With PBE, we obtain for B1 TiC a bulk modulus of 250 GPa. Measurements on it find a bulk modulus of 241 GPa (single crystal, 298 K).